DFT results

3C-SiC (F-43m), W on Si's site, 3C polytype, charge 0, spin 1, about Td symmetry by r²SCAN on HSE06 geometries => net spin on all the C atoms 0.29 electrons, net spin on all the Si atoms 0.33 electrons, net spin on all the W atoms 1.37 electrons
C (Fd-3m), In on C's site, charge 0, spin 1/2, about C3v symmetry by r²SCAN on HSE06 geometries => net spin on all the C atoms 0.93 electrons, net spin on all the In atoms 0.07 electrons